DFT results

When monoclinic Nb4Co3RuAl2 [C2, no. 5] is calculated with DFT-HSE06, the DOS near EF (about ±0.4 eV) is 0.550 states/eV per atom.

When a lithium substitutional (Li_Mo) in body-centered cubic Mo (1 out of 32) is calculated with N12 (remark: doubtful), the DOS near EF (about ±0.4 eV) is 0.620 states/eV per atom.

When yttrium replacing titanium (Y_Ti) (15-fold site) in hexagonal Ti5Ge3 [P6_3/mcm, no. 193] (1 out of 20) is calculated with DFT-HSE06, the DOS near EF (about ±0.4 eV) is 0.434 states/eV per atom.

We ran rVV10 on a neutral selenium vacancy (V_Se) (site 4 of 4) in monoclinic Pt2SSe2Te [Pm, no. 6] (calculated in a cell of 24 atoms) and found that its DOS near EF (about ±0.4 eV) is 0.378 states/eV per atom.

We ran vdW-DF-cx on a neutral silicon-on-carbon antisite (Si_C) in trigonal GeSiC [P-3m1, no. 164] (calculated in a cell of 24 atoms) and found that its DOS near EF (about ±0.4 eV) is 0.101 states/eV per atom.

When Co substituting for V in V [Im-3m] (6.25% Co) is calculated with HISS, the DOS near EF (about ±0.4 eV) is 1.018 states/eV per atom.

We ran DFT-HSE06 on a neutral tin vacancy (V_Sn) (site 2 of 2) in monoclinic Pb3CdSn2Te6 [Pm, no. 6] (calculated in a cell of 24 atoms) and found that its DOS near EF (about ±0.4 eV) is 0.169 states/eV per atom.

When cubic Ti3Mo5 [Im-3m, no. 229] is calculated with DFT (LDA), the DOS near EF (about ±0.4 eV) is 1.208 states/eV per atom.

We ran DFT-r2SCAN on a neutral manganese-on-silver antisite (Mn_Ag) in tetragonal Mn2Pd9Ag [P4/mmm, no. 123] (calculated in a cell of 48 atoms) and found that its DOS near EF (about ±0.4 eV) is 0.730 states/eV per atom, its spin polarization ratio near the Fermi energy is -23.88 %, its net μ_spin per cell is 48.11 μ_B and its largest atomic spin magnetic moment is 4.332 μ_B.

We ran v2-sregTM on chromium replacing molybdenum (Cr_Mo) (6-fold site) in trigonal HfMoCN [P31m, no. 157] (x_Cr = 16.7%) and found that its DOS near EF (about ±0.4 eV) is 0.441 states/eV per atom.

We ran OFR2 on La6CN2O3 [C2/m] and found that its DOS near EF (about ±0.4 eV) is 0.259 states/eV per atom.

We ran DFT-r2SCAN on BaCu2Al3 [Cmcm] and found that its DOS near EF (about ±0.4 eV) is 0.262 states/eV per atom.

We ran r2SCAN+SOC on tetragonal TaNbAu [P4/nmm, no. 129] and found that its DOS near EF (about ±0.4 eV) is 0.692 states/eV per atom.

We ran DFT-r2SCAN on a neutral phosphorus vacancy (V_P) (6-fold site) in hexagonal ZrFe6P4 [P-6m2, no. 187] (calculated in a cell of 33 atoms) (remark: doubtful) and found that its DOS near EF (about ±0.4 eV) is 0.579 states/eV per atom, its spin polarization ratio near the Fermi energy is -28.89 %, its net μ_spin per cell is 14.62 μ_B and its largest atomic spin magnetic moment is 2.374 μ_B.

We ran PBEsol+SOC on calcium replacing plutonium (Ca_Pu) in trigonal PuNiGa [P31m, no. 157] (1 out of 9) (remark: not the ground state) and found that its DOS near EF (about ±0.4 eV) is 1.713 states/eV per atom, its net μ_spin per cell is 35.61 μ_B, its largest atomic spin magnetic moment is 4.437 μ_B and its magnitude of the largest atomic orbital magnetic moment is 2.716 μ_B.

We ran HSE12s on Mn substituting for Au in AuIn2 [Fm-3m] (1 in 8) (remark: doubtful: a missing or small moment may come from starting with too little spin, or none) and found that its DOS near EF (about ±0.4 eV) is 0.308 states/eV per atom.

When a neutral copper-on-tantalum antisite (Cu_Ta) in tetragonal TaCu4Zn5 [P4/mmm, no. 123] (calculated in a cell of 40 atoms) is calculated with DFT-PBEsol, the DOS near EF (about ±0.4 eV) is 0.310 states/eV per atom.

We ran DFT-r2SCAN on tetragonal Sr2Au4AgSn3 [P-4m2, no. 115] and found that its DOS near EF (about ±0.4 eV) is 0.361 states/eV per atom.

When titanium replacing hafnium (Ti_Hf) (site 2 of 3) in orthorhombic Hf3TaN4 [Pmm2, no. 25] (1 out of 12) is calculated with r2SCAN+SOC, the DOS near EF (about ±0.4 eV) is 0.321 states/eV per atom.

We ran HISS on zinc replacing copper (Zn_Cu) in hexagonal AgCuO2 [P6_3/mmc, no. 194] (1 out of 8) and found that its DOS near EF (about ±0.4 eV) is 0.088 states/eV per atom, its spin polarization ratio near the Fermi energy is -50.75 %, its net μ_spin per cell is 15 μ_B and its largest atomic spin magnetic moment is 1.124 μ_B.

When tetragonal Hf3Ta3NbC7 [I4mm, no. 107] is calculated with BEEF-vdW, the DOS near EF (about ±0.4 eV) is 0.276 states/eV per atom.

We ran N12 on tetragonal Pt12AgZn3 [P4/mmm, no. 123] and found that its DOS near EF (about ±0.4 eV) is 0.800 states/eV per atom.

We ran vdW-DF2 on Pt substituting for Ru in Ru3Rh [P63/mmc] (1 in 18) and found that its DOS near EF (about ±0.4 eV) is 1.006 states/eV per atom.

When barium replacing strontium (Ba_Sr) in cubic SrCa7 [Fm-3m, no. 225] (1 out of 4) is calculated with HSE12, the DOS near EF (about ±0.4 eV) is 0.872 states/eV per atom.